Calculated properties

Task: estimate the DFT-r2SCAN result for a substitutionally disordered alloy of Sr1.75Ba0.25SiO4 (Pnma) (remark: The cell didn't keep the structure that is given, since the atoms of one kind of site moved 0.35 Å together, so its values are those of a distorted form).
Answer: average Ba–O bond length 2.68 Å and average Sr–O bond length 2.58 Å

Task: estimate the r2SCAN+U result for a random alloy of Ni0.625Ge0.375O (Fm-3m) (remark: The cell didn't keep the structure that is given, since its atoms moved up to 1.1 Å from their sites and it was strained by 5%, so its values are those of a distorted form).
Answer: average Ni–O bond length 2.21 Å and average Ge–O bond length 2.53 Å